Simulation summary

trigonal Pd₂Zn₃ (P-3m1), ε_biax = +3% in the (0001) plane by LDA (VWN) -> theoretical bandgap energy 0.00 eV
hexagonal Ba₄Co₂AuZn (P-6m2) by r2SCAN+rVV10 -> net magnetic moment μ 0.40 μB/atom
rhombohedral PtSe (R-3m) by r2SCAN+rVV10 -> incompressibility 71 GPa
hexagonal NaPuCO₅ (P6₃/mmc), ε_biax = +1.2% in the (11-20) plane by DFT-r2SCAN (remark: doubtful) -> me* 4.99 m_0